A neutral vacancy on the Sc sublattice in AlGaScN3 [Cmc2_1, orthorhombic] (24-atom cell) was studied in mBEEF, where its net magnetic moment of the simulation cell (spin only) equals 3 μB and its largest local spin magnetic moment μ_spin equals 0.780 μB.